rhombohedral Cu$_{4}$Zr$_{7}$S$_{16}$ (R3m, #160), N-for-S substitution (N$_{S}$), at (0, 0, 0.43) on Wyckoff site 3a, growth optimized to form this defect by r²SCAN with HSE06 band edges => formation energy with Fermi level at valence band top (charge +1) 2.35 eV, formation energy with Fermi level at valence band top (charge 0) 1.73 eV, formation energy with Fermi level at valence band top (charge -1) 1.75 eV
orthorhombic yttrium oxytungstate (P2$_{1}$2$_{1}$2$_{1}$, #19), (011)-oriented surface, terminated by a half layer of O, with O beneath, from the bulk band edges by r2SCAN meta-GGA => electron affinity 2.6 eV
monoclinic Ba$_{3}$Zn$_{4}$Si$_{2}$ (C2/m, #12), (001)-oriented surface, Zn-terminated, with Ba beneath by r2SCAN meta-GGA => surface energy 0.6 J/m2
orthorhombic Ca$_{3}$InP$_{3}$ (Pnma, #62), La-for-Ca substitution (La$_{Ca}$), 4c site at fractional coordinates (0.07, 0.25, 0.1), growth optimized for forming this defect by r²SCAN with HSE06 band edges => formation energy with Fermi level in mid gap 0.37 eV
monoclinic Ba$_{2}$GeTe$_{2}$Se$_{2}$ (P2$_{1}$/m, #11), N-for-Se substitution (N$_{Se}$), in the growth limit that most favours this defect by r²SCAN+rVV10 with HSE06 band edges (remark: further charges may be stable) => formation energy with Fermi level in mid gap 2.91 eV
beta-Ge3N4 (P63/m), (0001) surface, ending in Ge3N4 over Ge3N4 by r2SCAN meta-GGA => empty surface states below conduction bottom 1.03 eV, tensile surface stress averaged over directions 0.4 N/m
monoclinic Cu$_{2}$HgSnSe$_{3}$S (Cm, #8), S vacancy defect (Vac$_{S}$), in the growth limit that most favours this defect by r²SCAN with HSE06 band edges (remark: further charges may be stable) => formation energy with Fermi level at valence band top (charge 0) 0.98 eV
monoclinic Pb$_{3}$ZrTi$_{2}$O$_{9}$ (Cm, #8), O vacancy defect (Vac$_{O}$), at (0.12, 0, 0.66) on Wyckoff site 2a, growth optimized to form this defect by r²SCAN with HSE06 band edges (remark: further charges may be stable) => formation energy with Fermi level at valence band top (charge +2) -2.37 eV, formation energy with Fermi level at valence band top (charge +1) 0.38 eV, formation energy with Fermi level at valence band top (charge 0) 3.05 eV
orthorhombic calcium scandate (Cmcm, #63), Fe-for-Sc substitution (Fe$_{Sc}$) by r²SCAN with HSE06 band edges (remark: further charges may be stable) => zero phonon line (hole capture at charge -1) 2.99 eV, relaxation energy (hole capture at charge -1) 0.99 eV, mean phonon energy (hole capture at charge -1) 62 meV, lower bound on the Huang Rhys factor (hole capture at charge -1) 16.0, classical barrier to nonradiative capture (hole capture at charge -1) 1.01 eV, emission peak if radiative (hole capture at charge -1) 2.00 eV
Mg2ZnSeS2 (Cmc21), N on S's site by DD-RSH-CAM => transition level above valence band (+3/0) 0.90 eV, transition level below conduction band (+3/0) 3.79 eV, transition level above valence band (0/-1) 1.42 eV, transition level below conduction band (0/-1) 3.27 eV
Ti2O3 (P-1) by r²SCAN+U => magnetic moment 0.0 μB/atom
β-silicon nitride, Al-C pair (Al$_{Si}$–C$_{Si}$) by HSE06 hybrid DFT (remark: the host may rearrange around Al_Si–C_Si(+1); shallow levels aren't counted) => highest stable charge 1 e
TaGe2 (P6222) by r2SCAN meta-GGA => nearest neighbours (Ge–Ge) 2.65 Å, nearest neighbours (Ta–Ge) 2.67 Å
MgCdTe2 (Pmc21), Te on Cd's site, in the growth that favours it most by r²SCAN+rVV10 with HSE06 band edges => formation energy with Fermi level in mid gap 1.58 eV
Bi2Te3-type indium(III) telluride, (10-14)-oriented surface, Te-terminated, with In, Te, Te and In beneath by r²SCAN+rVV10 => surface energy 0.5 J/m2
tetragonal palladium dioxide (P4$_{2}$/mnm, #136), (001)-oriented surface, PdO$_{2}$-terminated, with PdO$_{2}$ beneath by r2SCAN meta-GGA => tensile surface stress averaged over directions 1.1 N/m